DFT results

## a single Cu adatom on Rh(111)
transition-state theory on PBEsol results
remark: the same calculation in r2SCAN+rVV10 missed its lab check on barriers
surface-diffusion hop rate per path, lowest-barrier direction, 25 °C: 1.8e+10 s⁻¹
surface-diffusion hop rate per path, lowest-barrier direction, 100 °C: 4.6e+10 s⁻¹

## surface-bound NbI<sub>4</sub> on silicon-terminated NbSi<sub>2</sub>(10-12)
r2SCAN+rVV10//rev-vdW-DF2 results
remark: the same calculation in rev-vdW-DF2 missed its lab check; the surface itself rearranges
adsorption energy (negative values indicate binding): -4.41 eV
E<sub>f</sub> [reference phases: Nb(s), HI(g), H<sub>2</sub>(g)]: -7.21 eV

## amorphous SiO<sub>2</sub> film surface with an areal OH density of 4.1/nm², reaction O-H* + MoO2Cl2 → O-MoO2Cl* + HCl at a full inhibitor layer of (3-aminopropyl)triethoxysilane (bound by APTES + H* → SiC7H18NO2* + C2H6O; 1.4 per nm²), supercell area of 1.45 nm²
ωB97M-V//r2SCAN+rVV10 results
remark: not checked against measurements; one patch of a glass that a learned potential made; the slab has a lower form
reaction energy with the products still adsorbed, referenced to the separated reactants: -0.16 eV

## fluorinated rutile SnO2(110), with 9.3 F per nm², reaction Sn* + 4 F* + 2 SiH4(g) → Sn vacancy + SnH2F2(g) + 2 SiH3F(g) at a top Sn atom (originally bonded to 5 O and 1 F), 1.29 nm² cell
rev-vdW-DF2//r2SCAN+rVV10 results
remark: r2SCAN+rVV10 missed its lab check on which materials etch; sensitive to the slab's thickness
ΔE<sub>overall</sub> per atom removed: 2.93 eV

## reaction Ti(CH3)2Cp2* → Ti(CH3)2(Cp)* + (Cp)* on Si-terminated C54-TiSi2(111)
RPBE//rev-vdW-DF2 results
remark: this method puts whole depositions too far uphill; the surface itself rearranges
Δ<sub>r</sub>E for separately adsorbed species: 0.34 eV

## gaseous VCl3(NCO), name: trichloro(isocyanato)vanadium
B2GP-PLYP-D3(BJ)//ωB97X-D3(BJ) results
remark: not checked against measurements
vertical ionisation energy (VIE): 8.24 eV
adiabatic ionization energy: 8.18 eV
VEA: 3.20 eV
adiabatic electron affinity: 3.79 eV
anion VDE: 4.19 eV

## wurtzite gallium nitride, boron in an interstitial position, at the global minimum of its migration energy profile
GGA-PBEsol results
remark: a rival form or path lies close; not checked against measurements
lowest principal elastic dipole moment at charge +3 and E<sub>F</sub> = E<sub>v</sub> (positive sign: defect expands the lattice): 13.4 eV
elastic dipole tensor, middle principal component, q = +3, E<sub>F</sub> at VBM, positive if the defect expands the lattice: 16.8 eV
most positive principal value of the elastic dipole tensor for charge state +3, Fermi level pinned at the VBM (positive for an expansive defect): 16.8 eV

## Si2Cl6 adsorbed on bare amorphous InGaZnO4, coverage 0.86 per nm², reacted: split into Si2Cl5 (on O and Zn) and Cl (on Ga), 1 Si-Cl bond opened
RPBE-D3//r2SCAN+rVV10 results
remark: not checked against measurements; one small patch, and a learned potential made the glass; other products may be lower
ΔE<sub>ads</sub>, reactive, from the gas phase (exothermic < 0): -2.82 eV

## single Ru adatom on Ru(0001) at +1.5% biaxial strain
GGA-PBEsol results
remark: not checked against measurements
lowest hopping diffusion barrier: 0.624 eV

## [Co(C<sub>6</sub>H<sub>5</sub>N<sub>3</sub>)(H<sub>2</sub>O)<sub>5</sub>]²⁺(aq), octahedral, quartet, ligand bound by 1 ring N, protonated at ring N; ligand, in any protonation state: benzotriazole
B3LYP-D4/C-PCM with no outer waters results
harmonic wavenumber of the highest-frequency mode: 3828 cm⁻¹

## the gas-phase ion-pair formation e⁻ + MoCp(CO)2(NO) → Mo(CO)2(NO)⁺ + Cp⁻ + e⁻
ωB97M-V//ωB97X-D3(BJ) results
remark: not checked against measurements
thermodynamic threshold (T = 0 K): 9.89 eV

## beta-Si3N4 (space group P63/m), Si on N's site next to interstitial H, charge +1, spin 1/2, on the N site with 3 Si at a mean 1.74 Å, about Cs symmetry, nucleus: Si with 3 N at 1.72 to 1.75 Å and 1 Si at 2.19 Å, 2.19 Å from the atom with the most spin, mean of 2 alike
r2SCAN on HSE06 geometries results
remark: this charge is never the stable one
net spin within the atom's Voronoi cell: 0.030 electrons

## gaseous GaH(OMe)2, name: hydridodimethoxogallium
binary-encounter-Bethe (BEB) theory on Hartree-Fock orbitals with an ωB97M-V threshold results
remark: not checked against measurements
total electron ionization (EI) cross-section maximum: 11.6 Å²
electron energy at the peak of the ionisation cross section: 86 eV

## Pd (palladium) (space group Fm-3m), In impurity on the (111) surface, surface: vicinal (332) (unreconstructed), step: B (close-packed, triangular microfacet), terrace width: 12.7 Å, coverage: 1 In/8.2 Å of step, configuration: step-attached adatom
GGA-PBEsol results
remark: converged only to about 0.04 eV
WF shift vs. the pristine surface: -0.13 eV

## cyclo[C(CHCH2)CHCHCHCHCH] adsorbed on Mo(111)
optB88-vdW//rev-vdW-DF2 results
remark: the same calculation in rev-vdW-DF2 missed its lab check on binding energies
ΔG<sub>ads</sub> (harmonic approximation, 200 °C, 10 Pa): -1.61 eV
ΔG<sub>ads</sub> (harmonic approximation, 300 °C, 10 Pa): -1.30 eV
ΔG<sub>ads</sub> (harmonic approximation, 400 °C, 10 Pa): -1.00 eV

## tricarbonyl(1,3-cyclohexadiene)ruthenium adsorbed on hydroxylated monoclinic HfO2(-111), with 2.3 terminal OH and 2.3 bridging OH per nm², molecularly adsorbed at 0.76 per nm²
HSE06-D3//r2SCAN+rVV10 results
remark: not checked against measurements
E<sub>ads</sub> (negative for stable adsorption): -1.04 eV